We ran the Bethe-Salpeter equation for an X-ray absorption spectrum (on r2SCAN's bands) on BF7S (Cc, No. 9) and found that its X-ray absorption cross section at the first maximum of the sulfur K edge from the Bethe–Salpeter equation is 1.45 Mb.